{"formula": "α-cristobalite SiO₂(101) terminated by 4.9 non-geminal single silanol groups per nm²", "case": "reaction O-H* + Sb(OEt)3 → O-Sb(OEt)2* + EtOH (first ligand exchange), surface supercell of 1.63 nm²", "xc": "transition-state theory on HSE06-D3(BJ)//r2SCAN+rVV10", "remark": "r2SCAN+rVV10 missed its lab check on barriers; a lower path may exist", "log10(k/s⁻¹) from the adsorbed state at 100 °C": 5.4, "log10(k/s⁻¹) from the adsorbed state at 200 °C": 6.9, "log10(k/s⁻¹) from the adsorbed state at 300 °C": 7.9, "log10(k/s⁻¹) from the adsorbed state at 400 °C": 8.6}
{"formula": "H-covered Si0.5Ge0.5(001)-2×1, strained to the lattice of Si (−2.0%)", "case": "reaction SiCl2(g) + H* → SiHCl2* (insertion in a surface bond) at a surface Si atom, 2.36 nm² cell", "xc": "transition-state theory on ωB97M-V//r2SCAN+rVV10", "remark": "not checked against measurements; one random arrangement of the alloy", "log10(k/s⁻¹) from the adsorbed state at 800 °C": 8.2, "log10(k/s⁻¹) from the adsorbed state at 1000 °C": 8.9}
{"formula": "stepped Si(001)-(2×1) with rebonded SB steps, H-terminated except at the reaction site", "case": "reaction AsH2C(CH3)3(g) → AsHC(CH3)3* + H* (dissociative adsorption) at the two atoms of the upper terrace's last dimer (bare Si and bare Si), surface supercell of 4.73 nm²", "xc": "transition-state theory on r2SCAN+rVV10", "remark": "this method missed its lab check on barriers", "log10(k/s⁻¹) from the adsorbed state at 400 °C": 9.7, "log10(k/s⁻¹) from the adsorbed state at 600 °C": 10.5, "log10(k/s⁻¹) from the adsorbed state at 800 °C": 10.9, "log10(k/s⁻¹) from the adsorbed state at 1000 °C": 11.3}